PBEsol gives chlorine substituted for silicon at the (111) twin boundary in MnP-structured NiSi (with 0.88 solute atoms per square nanometre) (remark: not checked against measurements) a segregation energy from the same sort of site in bulk NiSi (negative if bound) (most stable site) of -0.61 eV.